First-principles data

| crystal | space group | case | functional | remark | result |
|---|---|---|---|---|---|
| a-ZrO2 | - | reaction Zr-O + NH3 → Zr-NH2 + H-O of one molecule with one Zr-O bond, for one representative 2.04 Å Zr–O bond, attacked Zr coordinated by 6 O, leaving O by 3 Zr, at 106° and 142° to the breaking bond | r²SCAN on r²SCAN+rVV10 geometries | the same calculation in r2SCAN+rVV10 missed its lab check on reaction energies; a learned potential made the glass; other bonds change too; the search is unsure in glasses with a metal; the molecule splits at another bond first; the attacked bond doesn't fully break | overall reaction energy from the free gas molecule and guest-free glass to the product (negative if downhill) 2.14 eV |
| Ga interstitial in a-Al2O3 | - | +3 charge state, Fermi level at the middle of the gap, averaged over supercells using the most stable site in each | HSE06 on r²SCAN geometries | not checked against measurements; a learned potential made the glass | solution energy relative to a free Ga atom -1.92 eV |
| amorphous In-Ga-Zn oxide (In:Ga:Zn = 2:1:3) | - | O atom (bonded to 1 In and 3 Zn; 2.69 Å from the defect) at an O vacancy holding one H (charge -1; as H on metal; the missing O was bonded to 2 In and 2 Zn; nearest metals Zn at 1.9 Å, In at 1.9 Å, Zn at 2.3 Å, In at 2.6 Å and Zn at 3.7 Å) | r2SCAN | such values missed their lab check; a learned potential made the glass; it may ionize in a larger cell; metals trap two of the electrons, and in HSE06 such forms are almost never as stable as charge +1 | ¹⁷O quadrupole coupling constant (C_Q) -1.99 MHz; quadrupolar asymmetry parameter η_Q 0.76 |
| non-crystalline Ga-Zn oxide of metal composition Ga:Zn = 2:1 | - | O atom (bonded to 2 Ga and 1 Zn at 1.81 to 1.93 Å), pristine, quenched model 1 | LAK on r²SCAN geometries | such values missed their lab check; a learned potential made the glass | ¹⁷O quadrupole coupling constant (C_Q) 4.90 MHz |
| bare (0001) surface of α-Al2O3 | - | S atom (bonded to 6 F) of intact adsorbed SF6, adsorbate coverage of 0.73 per nm² | r²SCAN+rVV10 | - | smallest bond length d(S–F) 1.55 angstrom; longest S–F bond 1.67 angstrom; height z (z = 0 at the top heavy atom of the adsorbate-free surface) 3.4 angstrom |
| Si4O5N2 on Si(001) | - | O atom (bonded to 2 Si at 1.62 to 1.64 Å with an angle of 131°; 0.2 Å from the defect's centre; 3.2 Å into the amorphous Si4O5N2 from the interface) at an N vacancy (charge -1; 3.0 Å into the amorphous Si4O5N2 from the interface) in a stack | r²SCAN ΔSCF on HSE06 geometries | atoms' shifts narrowly missed their lab check; one small model of the interface; atoms move off their sites | O 1s chemical shift from the average binding energy in the bulk-like region of the amorphous Si4O5N2 in the absence of the defect -0.88 eV |
| Li2AuIn | F-43m, cubic | - | RPBE + Boltzmann transport with electron-phonon scattering | the same calculation in r2SCAN missed its lab check on Hall coefficients for a constant mean free path; the phonons aren't converged | ordinary low-field Hall coefficient R_H at 295 K (negative for electrons) 1.42 ×10⁻¹⁰ m³/C; phonon-limited Hall mobility μ_H at 295 K 12 cm² V⁻¹ s⁻¹ |
| acetylacetonate (acac) adlayer on Ir(211) | - | 1.82 nm² cell, acac: acetylacetonate | rev-vdW-DF2 | not checked against measurements; lies above a mixture of thinner and denser layers in rev-vdW-DF2 | adsorbate formation energy, averaged over all adsorbates at 3.3/nm², with respect to CH4(g), H2O(g) and H2(g) 4.22 eV |
| dissociation of SiH2Cl2* into SiHCl2* and H* on the Si-terminated CoSi2(111) surface precovered with 16.1 Si atoms/nm² | - | slab cell with a surface area of 1.12 nm² | optB88-vdW//rev-vdW-DF2 | the same calculation in rev-vdW-DF2 missed its lab check on clean surfaces' barriers | forward activation barrier from the adsorbed reactant 0.69 eV; reverse barrier height, E_b,rev, from products at infinite separation on the surface 1.50 eV; apparent activation barrier, referenced to the gas-phase reactant 0.28 eV |
| N2/β-Si3N4(0001) with 6.0 OH and 6.0 NH per nm² | - | molecularly adsorbed at 0.67 per nm² | r²SCAN+rVV10 | not checked against measurements; the surface is metastable, as it has a lower form | E_ad (negative values indicate attraction to the surface) -0.16 eV |
| free-standing 2H-WSe2 monolayer with Mn at the Se site | - | - | rev-vdW-DF2 | not checked against measurements | formation energy when neutral (from α-Mn and solid Se) 3.41 eV |
| wurtzite AlN | - | antisite N on the Al sublattice (N_Al), charge -2, spin 1, about Cs symmetry, nucleus: Al with 4 N at 1.81 to 1.96 Å, 2.41 Å from the atom with the most spin | r²SCAN on HSE06 geometries | - | ²⁷Al quadrupolar coupling constant -10.2 MHz; Voronoi spin population of the atom 0.014 electrons |
| bcc-W(110)/W2B/bcc-W(110) with a roughly 10 Å melt-quenched W2B layer | - | ground state among 3 small samples only, first-named layer at the bottom, close-packed rows parallel across the stack | r2SCAN | a learned potential made the glass; the film has reacted with the leads | net Bader charge per unit area of the lower W 2.7 e/nm²; σ_Bader(W2B) -4.7 e/nm²; Bader charge per area on the upper W (positive = electron loss) 2.0 e/nm² |
| gas-phase reaction Ti(NEtMe)(OMe)3 → TiH(OMe)3 + MeN=CHMe | - | - | ωB97M-V//PBE0-D3(BJ) | not checked against measurements | ΔH^‡(298 K), single step 170.4 kJ/mol; single-step barrier height in Gibbs free energy at 298 K and 1 bar 177 kJ/mol; single-step barrier height in Gibbs free energy at 500 K and 1 bar 180 kJ/mol; single-step barrier height in Gibbs free energy at 700 K and 1 bar 181 kJ/mol |
| interstitial H near the interface of HfO2/SiO2 on Si(110) | - | 1.7 Å into the amorphous SiO2 from interface 4, the lower (110) face of Si against SiO2, bonded to 1 O at charge +1, bonded to 2 Hf at charge -1 | HSE06 | one site in one model; the H stays a proton, with its electrons on the stack's own atoms; a charge may be bound only by the small cell | total spin magnetization in charge state 0 1 Bohr magnetons; nearest-neighbour distance of the H atom (H–O), q = 0 0.970 angstrom; IAO charge of the H atom, charge state 0 0.40 e; Hirshfeld spin on the main spin-bearing atom, Si, q = 0 0.40 Bohr magnetons |
| gaseous NbMe | - | name: methylniobium | ωB97M-V//ωB97X-D3(BJ) | - | ground-state spin multiplicity (2S + 1) 5 |
| amorphous phase of InGaZnO4 (3 K/ps quench) | - | O atom (bonded to 1 In, 1 Ga and 1 Zn; 3.66 Å from the defect) at an O vacancy holding one H (charge +1; as H on metal; the missing O was bonded to 2 In, 1 Ga and 1 Zn; nearest metals Ga at 1.6 Å, Zn at 2.0 Å, In at 2.2 Å, In at 2.6 Å and Zn at 3.3 Å) | LAK on r²SCAN geometries | such values missed their lab check; a learned potential made the glass; the sign means little, as η is near 1 | ¹⁷O quadrupole coupling constant (C_Q) 3.34 MHz |
| Mo(110), with half a layer of O in threefold hollows (2×1) | - | Cl atom (in Cl4Mo; bonded to Mo, and to 3 Mo of the surface) of reacted MoCl5 (split into Cl4Mo (on Mo and O) and Cl (on Mo)), coverage 0.89 per nm² | RPBE ΔSCF on r²SCAN+rVV10 geometries | not checked against measurements; other products may be lower | Cl 2p3/2 binding energy shift relative to Cl bonded to H in gas-phase HCl (work function of the adsorbate-free surface added) -3.39 eV |
| the gas-phase reaction NiCl2(cod) → NiCl(cod) + Cl | - | cod: 1,5-cyclooctadiene | r²SCAN-D4//PBE0-D3(BJ) | a ground state's spin is unsure | BDE_298 253.0 kJ/mol |
| gaseous BCl3(PMe3) | - | name: trichloro(trimethylphosphine)boron | B2GP-PLYP-D3(BJ)//ωB97X-D3(BJ) | not checked against measurements; the ion is at best metastable | vertical detachment energy of the anion (weakly bound fragments) 1.91 eV |
| 4H-SiC | - | B–H complex (B_Si–H_i), 4H polytype, charge -1, spin 1/2, on the hexagonal site of Si, about C3v symmetry, nucleus: B with 3 C at 1.66 to 1.67 Å and 1 H at 1.71 Å, part of the defect and with the most spin | r²SCAN on HSE06 geometries | in a test radical the isotropic part was over 25% off the all-electron value | a_iso(¹¹B) 81.2 MHz; ¹¹B anisotropic hyperfine constant b (A∥ = a + 2b) 25.6 MHz |
| PtAl | P213, cubic | self-supporting film (orientation (110), thickness 1.72 nm), 30 atomic planes, both surfaces truncated at the Al plane 0.65 Å above the next Al/Pt plane | r2SCAN | this method missed its lab check on elements' work functions | Φ 4.69 eV |
| adsorbed BCl3 on hydroxylated bixbyite-type In2O3(111), 3.4 bridging OH/nm² | - | molecularly adsorbed at 0.56 per nm² | rev-vdW-DF2//r²SCAN+rVV10 | not checked against measurements | E_ad (negative values indicate attraction to the surface) -2.11 eV |
| gaseous Ti(OtBu)3⁻ | - | singlet, anion of: tris(tert-butoxo)titanium | ωB97M-V//ωB97X-D3(BJ) | - | S–T gap E_triplet − E_singlet (without ZPVE) 0.29 eV |
| InAs | P63mc, hexagonal | I_2 stacking fault on (0001) | r2SCAN | - | fault energy per unit area -29.7 mJ/m²; unrelaxed fault energy -29.1 mJ/m² |
| CH3OH* → CH2OH* + H* on Rh(211) | - | - | RPBE//rev-vdW-DF2 | - | forward activation barrier from the adsorbed reactant 0.68 eV; apparent activation barrier, referenced to the gas-phase reactant 0.48 eV |
| wurtzite GaN | - | Co in an interstitial position (Co_i), charge +2, spin 3/2, about C3v symmetry, nucleus: N with 4 Ga at 2.00 to 2.09 Å and 1 Co at 2.04 Å, 2.04 Å from the atom with the most spin, mean of 3 alike | HSE06 | - | ¹⁴N principal hyperfine coupling constant (smallest in magnitude) 5.05 MHz; principal component of A(¹⁴N) with the second-largest magnitude 5.97 MHz; A(¹⁴N) principal value (largest in magnitude) 8.31 MHz; core contribution to A_iso(¹⁴N) -1.22 MHz |
| [CrCl(OH)2(H2O)3] dissolved in water | - | oct., spin mult. 4 | ωB97M-V/SMD//B3LYP-D4 with no outer waters | - | highest occupied MO energy -9.577 eV; E(LUMO) (may correspond to a diffuse state) 0.553 eV; continuum-model energy of solvation -142.2 kJ/mol; magnitude of the dipole moment 3.36 D |
| a-Al2O3 between ruthenium (0001) contacts | - | O atom (bonded to 1 Al at 1.75 Å and 3 Ru at 2.07 to 2.23 Å; 1.5 Å outside the electrode's outer plane) in a stack | PBEsol ΔSCF on r²SCAN geometries | atoms' shifts narrowly missed their lab check; one small model of the interface; the stack has a lower, rebuilt form; the oxide's binding energies are probably too high | O 1s BE (vs. E_F, calibrated to one measured line) 530.76 eV |
| reaction SiH2Cl2(g) + e⁻ → SiHCl2⁺(g) + H(g) + 2e⁻ | - | - | B2GP-PLYP-D3(BJ)//ωB97X-D3(BJ) | not checked against measurements | minimum energy thermochemically required for the reaction at 0 K 11.56 eV |
| a-HfO2 slab with 6.7 surface OH per nm² | - | reaction O-H* + HfCl4 → O-HfCl3* + HCl at a full inhibitor layer of ethanethiol (bound by EtSH + OH* → C2H5S* + H2O; 3.3 per nm²), in-plane cell area 1.19 nm² | r²SCAN+rVV10 | not checked against measurements; one patch of a glass that a learned potential made; the separated products may be too high | reaction energy from the separated reactants to the separated products -0.60 eV |
| transfer of one I atom from adsorbed cyclo[CH(SiI)CHCHCHCH] to the surface, giving cyclo[CH(Si)CHCHCHCH]*, on the silicon-terminated (10-12) facet of TaSi2 | - | - | harmonic transition-state theory on rev-vdW-DF2 | this method missed its lab check on barriers; the surface itself rearranges; the barrier may be too low, as DFT didn't follow the whole path | log10 of the reverse reaction rate per site in s⁻¹ at unit coverages and 300 °C 5.4 |